Formula	Case	Theory	Remark	Result
reaction Ru(C6H6)(chd)* + O* → Ru(C6H6)* + cyclo[CH(O)CH2CH2CHCHCH]* on Ru(0001) precovered with 5.0 O per nm²	1.59 nm² cell, chd: 1,3-cyclohexadiene	harmonic transition-state theory on optB88-vdW//rev-vdW-DF2	the same calculation in rev-vdW-DF2 missed its lab check on clean surfaces' barriers; only an estimate, as no saddle converged; may be too fast, as any rise to the separated fragments isn't counted	log10 k_fwd (s⁻¹ per site, unit coverages) at 200 °C -32.2; log10 k_fwd (s⁻¹ per site, unit coverages) at 300 °C -24.2; log10 k_fwd (s⁻¹ per site, unit coverages) at 400 °C -18.6
the reaction AlI* + H* → Al* + HI* on Mo(111)	-	harmonic transition-state theory on optB88-vdW//rev-vdW-DF2	the same calculation in rev-vdW-DF2 missed its lab check on barriers; only an estimate, as no saddle converged	log10 k_fwd (s⁻¹ per site, unit coverages) at 200 °C -9.3; log10 k_fwd (s⁻¹ per site, unit coverages) at 300 °C -5.4; log10 k_fwd (s⁻¹ per site, unit coverages) at 400 °C -2.6; log10 kb (s⁻¹ per site, unit coverages) at 300 °C 10.1